B3LYP-D4/C-PCM with no outer waters gives [Ba(HPO$_{4}$)(H$_{2}$O)$_{8}$] dissolved in water (capped square antiprismatic, singlet, ligand bound by 1 phosphoryl O, protonated at phosphoryl O; ligand, in any protonation state: phosphate) a harmonic frequency of the highest-energy normal mode of 3848 1/cm.
r2SCAN+rVV10 gives the reaction La* + 3 F* + 2 CO(g) → La vacancy + LaF3(CO)2(g) at a top La atom (originally bonded to 9 F) on (0001) facet of LaF$_{3}$ (1.33 nm² cell) (remark: not checked against measurements) an energy change of the overall reaction per etched atom of 5.66 eV.
r2SCAN+rVV10 predicts that Pca2_1 Hf$_{0.5}$Zr$_{0.5}$O$_{2}$:Sn with 6.25% Sn on the cation sublattice and 1.56% uncompensated O vacancies on the O sublattice (stress-free, one quasi-random Hf15Zr15Sn2O63 cell) has a volumetric mass density of 8.178 g/cm^3 and an effective polar phonon frequency ω$_{eff}$ of 304 1/cm.
transition-state theory on HSE06-D3(BJ)//r2SCAN+rVV10 gives HfCl4 adsorbed on a full inhibitor layer of 1,3-diisopropylimidazol-2-ylidene (bound by IiPr + H* → C9H17N2*; 0.7 per nm²) on amorphous SiO2 with 4.1 OH per nm² (1.45 nm² cell) (remark: not checked against measurements; one patch of a glass that a learned potential made; the slab has a lower form; with estimated vibrations) an Arrhenius desorption activation energy of the intact molecule at 250 °C of 2.53 eV, a log10 of the rate constant for non-dissociative desorption in s⁻¹ at 150 °C of -12.2, a log10 of the rate constant for non-dissociative desorption in s⁻¹ at 250 °C of -6.4 and a log10 of the rate constant for non-dissociative desorption in s⁻¹ at 350 °C of -2.5.